Computed values

gaseous CHF=CF, name: 1,2-difluorovinyl radical
functional: CCSD(T)//ωB97X-D3(BJ)
adiabatic electron affinity (AEA): 2.04 eV

gaseous Si5H12, name: neopentasilane
functional: PBE0-D3(BJ)//ωB97X-D3(BJ)
remark: not checked against measurements
adiabatic electron affinity (AEA): 0.31 eV
negative-ion vertical detachment energy: 1.50 eV

gaseous Ni(OMe), name: methoxonickel
functional: B2GP-PLYP-D3(BJ)//ωB97X-D3(BJ)
remark: not checked against measurements; spin-contaminated; an electronic state is unsure; a ground state's spin is unsure
adiabatic electron affinity (AEA): 1.37 eV

gaseous CF3SF5, name: trifluoromethylsulfur pentafluoride
functional: ωB97M-V//ωB97X-D3(BJ)
adiabatic electron affinity (AEA): 1.46 eV